Calculated properties

r2SCAN + spin-orbit coupling gives CaFeSn3 (I4mm) an orbital magnetic moment of iron with spins along c of 0.078 μB and an orbital moment μL of Fe for spins parallel to the a axis of 0.083 μB. r2SCAN+rVV10 predicts that the gallium germanium telluride/tin monosulfide vdW heterojunction has an interface dipole energy of -0.077 eV. r2SCAN + spin-orbit coupling gives CrNi2S4 (Imma) a magnetocrystalline anisotropy constant of 0.080 MJ/m³, a MCA energy of 0.018 meV per magnetic atom, a magnetocrystalline anisotropy field μ₀H_A of 0.91 T, a magnetic hardness parameter κ of 1.44 and a theoretical limit of the magnetic energy product (BH)_max of 10 kJ/m³. DFT-r2SCAN gives IrYZn (Cmcm) an electric field gradient Vzz at Ir of 15.5 ×10²¹ V/m², a (Vxx − Vyy)/Vzz at the Ir site of 0.85, an absolute value of the nuclear quadrupole coupling constant of iridium of 307 MHz and a highest-frequency Ir NQR line of 171 MHz. r2SCAN + spin-orbit coupling predicts that BaP4Te2 (Pnma) (remark: The undoped crystal's own electrons and holes change the coefficient by 10 μV/K or more up to 10¹⁸ per cm³ at 900 K, and the second set's often at heavier doping and lower temperature too. Those values hang on the gap, and on giving electrons and holes the same relaxation time. r2SCAN usually makes a gap too narrow. HSE06 gives these bands a gap of 1.64 eV) has a ratio of electrical conductivity to relaxation time at 600 K without doping of 3.1e-05 ×10¹⁸ per Ω m s. r2SCAN+rVV10 shifted to the HSE06 gap predicts that Rb3TlTe4 (Immm) has a RI at 589 nm of 3.31. r2SCAN+rVV10 gives Tl2HgGeTe4 (I-42m) a single-axis rms displacement u_rms (Tl, 298 K) of 0.204 angstrom, a single-axis rms displacement u_rms (Hg, 298 K) of 0.186 angstrom, a single-axis rms displacement u_rms (Ge, 298 K) of 0.125 angstrom and a single-axis rms displacement u_rms (Te, 298 K) of 0.136 angstrom. revPBE+D3 predicts that rock-salt lithium iodide has a TO(Γ) frequency of 188 cm-1. In the lab, it shows a zone-centre TO phonon of 144 cm⁻¹ (NaCl structure). r2SCAN shifted to the HSE06 gap predicts that IrO6TeTl (Imma) has an α_direct at λ = 589 nm of 36 per μm and an ideal solar cell efficiency for a 0.5 μm thick absorber with direct absorption only of 27.9 %. r2SCAN + spin-orbit coupling gives Bi2MnTi4 (I4/mcm) a magnetocrystalline anisotropy constant of -1.40 MJ/m³ and a MCA energy of -1.2 meV per magnetic atom. DFT-r2SCAN predicts that IrPY2 (Amm2) has an electric field gradient Vzz at Ir of 29.1 ×10²¹ V/m², a (Vxx − Vyy)/Vzz at the Ir site of 0.14, an absolute value of the nuclear quadrupole coupling constant of iridium of 574 MHz and a highest-frequency Ir NQR line of 288 MHz. DFT-r2SCAN gives a neutral Sc vacancy in Sc4Ru7Ge6 (Im-3m) (Sc-rich) (remark: ends as Ru on Sc's site, 5.0 Å from a vacancy of Ru) a ΔM_tot of 0.0 μB. DFT-r2SCAN gives FeMnZr2 (Fm-3m) a Curie temp. of 909 K, a mean-field critical temperature of 1170 K, a Curie–Weiss temperature of 1170 K, a spin wave (SW) bandwidth WSW of 377 meV, a magnon stiffness of 932 meV Å² and a micromagnetic exchange stiffness of 20 pJ/m. DFT-r2SCAN gives IrOSc3 (R-3c) an electric field gradient Vzz at Ir of -30.9 ×10²¹ V/m² and a (Vxx − Vyy)/Vzz at the Ir site of 0.00. r2SCAN + spin-orbit coupling predicts that CSe2V2 (P-3m1) has a magnetocrystalline anisotropy constant of 0.048 MJ/m³ and a MCA energy of 0.011 meV per magnetic atom. r2SCAN with HSE06 band edges gives a F_i center in trigonal potassium hexafluorogermanate (at the chemical potential limit most favorable to the defect) an energy of formation for net charge +1 with the electron chemical potential at the VBM of 0.65 eV.